rev-vdW-DF2 predicts that the elementary step *N$_{2}$H$_{4}$ → *NH$_{2}$NH + *H on Ir(211) in the presence of 1.6 adsorbed MeCp per nm² (surface cell area 1.82 nm²) has a N-H distance in the transition state (breaking bond) of 1.48 Å, a magnitude of the transition state's imaginary frequency (rigid slab) of 1039 cm-1, a net Bader charge on the adsorbate in the transition state of 0.01 e and a zero-point correction to the forward barrier of -0.22 eV.

binary-encounter-Bethe (BEB) theory on G0W0 levels//ωB97X-D3(BJ) gives gaseous MoF2(NH2) (name: amidodifluoromolybdenum) (remark: not checked against measurements) a peak total electron-impact ionization cross section of 10.3 Å² and an electron energy at the peak of the ionization cross section of 91 eV.

r2SCAN+rVV10//rev-vdW-DF2 predicts that the reaction H2* + Cl* → HCl* + H* on Ni/Si-terminated NiSi(010) (axes b < a < c) (remark: not checked against measurements) has a reaction energy (each species adsorbed separately) of 0.81 eV.

r2SCAN on r2SCAN+rVV10 geometries predicts that the reaction Si-N + CH3OH → Si-OCH3 + H-N of one molecule with one Si-N bond in amorphous Si2N2O (at one 1.73 Å bond picked for a low transition state, with the attacked Si bonded to 1 O and 3 N, and the leaving N to 3 Si at angles of 93° and 156° to the bond) (remark: the same calculation in r2SCAN+rVV10 missed its lab check on reaction energies; a learned potential made the glass; the attacked bond doesn't fully break) has a reaction energy (from the free gas and the empty glass, negative if favourable) of 0.50 eV.

r2SCAN+rVV10 predicts that In adatom/4H-SiC(0001):H (one H on each outermost Si) (remark: may depend on the cell and k-mesh) has a distance to the nearest H atom (at the easiest hop's saddle) of 2.43 Å, a height above the clean surface's outermost atom (at the easiest hop's saddle) of 2.08 Å, a Bader charge (at the easiest hop's saddle) of 0.21 e and a magnitude of its Hirshfeld spin moment (at the easiest hop's saddle) of 0.65 μB.

ωB97M-V/C-PCM//B3LYP-D4 with no outer waters predicts that the aqueous equilibrium [Ce(C2H5NO2)(OH)(H2O)5]³⁺ + C2H4NO2⁻ ⇌ [Ce(C2H5NO2)2(OH)2(H2O)4]²⁺ (ligand, in any protonation state: glycinate) (remark: the same calculation in ωB97M-V/SMD missed its lab check) has a log10 of the binding constant at 25 °C of 23.2.

DD-r2SCAN predicts that a missing oxygen atom (v$_\text{O}$) in zircon (ZrSiO$_{4}$) (net spin moment: 0 μB for charge 0, 1 μB for charge -1) has a transition level above valence band (0/-1) of 6.53 eV and a transition level below conduction band (0/-1) of 1.15 eV.

r2SCAN on HSE06 geometries gives the phosphorus-gallium pair (P$_\text{Si}$–Ga$_\text{Si}$) in alpha-quartz SiO$_{2}$ (P3$_{2}$21, trigonal) (charge +1, spin 1/2, about C1 symmetry, nucleus: O with 1 Si at 1.60 Å and 1 Ga at 1.75 Å, 2.92 Å from the atom with the most spin) (remark: HSE06, which gave the structure, may spread the hole too far; in a test radical the isotropic part was over 25% off the all-electron value) an isotropic ¹⁷O hyperfine coupling a of -8.93 MHz and an axial ¹⁷O hyperfine coupling b (A∥ = a + 2b) of -18.7 MHz.

r2SCAN ΔSCF on r2SCAN+rVV10 geometries predicts that a Cl atom (bonded to Al; accepting an H bond from O; one of 3 alike) of intact adsorbed AlCl3 on (10$\bar{1}$0) surface of AlN with one OH group bound to each outermost aluminum atom and one hydrogen atom to each outermost nitrogen atom (surface coverage 1.08 nm⁻²) (remark: its lab check passed, but had no case like this; the surface is metastable, as it has a lower form; a bond of the surface opens) has a core-level Cl 2p3/2 binding energy (from the vacuum level of the adsorbate-free surface, calibrated to one measured line) of 203.59 eV.

LAK on r2SCAN geometries predicts that an In atom (bonded to 5 O at 2.05 to 2.27 Å) in amorphous In-Ga-Zn oxide (In:Ga:Zn = 3:2:1) (defect-free, quenched sample 4) (remark: such values missed their lab check, which had only other elements; a learned potential made the glass) has a quadrupole coupling C_Q of ¹¹⁵In of 149 MHz.

r2SCAN+rVV10 gives the band of the Ga-O stretch of O bonded to Ga and Mo (mixed with the Mo-O stretch of O bonded to Ga and Mo; one mode per cell) at the reacting site after the step O-MoO2Cl* + H2O → O-MoO2(OH)* + HCl (earlier: MoO2Cl2 binds at O-H and loses Cl as HCl) on InGaZnO$_{4}$ (amorphous, surface OH: 6.9 nm⁻²) (cell area 1.2 nm²) (remark: one small patch, and a learned potential made the glass; the product may have lower forms) a mean length of the stretching bonds of 1.844 Å, a Cartesian force constant between the bond's two atoms (along the bond) of 11.7 eV/Å² and a share of the named motion in the band of 76 %.

DD-r2SCAN gives the nitrogen-titanium pair (N$_\text{i}$–Ti$_\text{Hf}$) in monoclinic HfO$_{2}$ (P2$_{1}$/c, monoclinic) (net magnetization 0 μB (q = +1), 1 μB (q = 0), metastable geometry for q = +1) (remark: one charge is never the lowest (negative U)) a mass-weighted displacement ΔQ between the charge states (+1/0) of 2.58 amu^½ Å and a largest displacement of an atom between the charge states (+1/0) of 0.21 Å.

LC-ωPBE-D3(BJ)/SMD//B3LYP-D4 gives the aqueous cleavage of the W-O bond of WO2(OH)-OWO2OH (a cluster model of WO3) by Cl⁻ (3 further explicit waters, etchant at 1 mol/L, a path on which the metal first binds the new group) (remark: this method missed its lab check; includes the metal's uptake of water; the metal may hold too few waters; forms with a further bridge, which can be much lower, were left out) a Gibbs energy of the reactant complex relative to the separated reactants (25 °C) of -47.4 kJ/mol, a Gibbs energy of the first transition state relative to the separated reactants (W-Cl forms, 25 °C) of -42.0 kJ/mol, a Gibbs energy of the intermediate relative to the separated reactants (with the bond whole and a new group other than water on the metal, 25 °C) of -53.5 kJ/mol and a Gibbs energy of the product complex relative to the separated reactants (25 °C) of -12.3 kJ/mol.

rev-vdW-DF2 predicts that the reaction MoOCl4(g) + 4 SiH2I2(g) → MoSi2(s) + SiCl4(g) + SiI2(g) + H2O(g) + 6 HI(g) (remark: this method missed its lab check, putting depositions too far uphill) has an electronic reaction energy of 1.08 eV, a reaction free energy with each gas at 1 bar (200 °C) of -1.29 eV, a reaction free energy with each gas at 1 bar (300 °C) of -1.76 eV and a reaction free energy with each gas at 1 bar (400 °C) of -2.22 eV.

r²SCAN gives yttrium segregated at the Mo(001)∥TiN(001) coincidence interface (1 solute per 0.79 nm², 8:9 surface unit cell match, twist angle 45°, TiN strain -0.7% and -0.7%) (remark: this method missed its lab check; an idealized interface, with no sites tried inside the TiN; may not be fully relaxed) a Rice-Wang change in the work of separation per solute atom (negative if embrittling) (solute on the Mo fracture surface) of -1.11 eV and a change in the work of separation per area (solute on the Mo fracture surface) of -0.22 J/m².

PBE0-D3(BJ)/SMD//B3LYP-D4 predicts that Ge(SiH$_{3}$)$_{2}$(OH)-SiH$_{3}$ Ge-Si bond oxidation by peracetic acid (PAA) with HF in water, cluster model of SiGe (one-step oxidation mechanism, with 3 additional explicit waters, etchant as a preformed complex at 1 M) (remark: this method missed its lab check) has a Gibbs energy of the reactant complex relative to the separated reactants (25 °C) of 16.9 kJ/mol, a Gibbs energy of the transition state relative to the separated reactants (Ge-O forms, Si-O forms, Ge-Si breaks, O-O breaks and H transfer, 25 °C) of 63.8 kJ/mol and a Gibbs energy of the product complex relative to the separated reactants (25 °C) of -414.0 kJ/mol.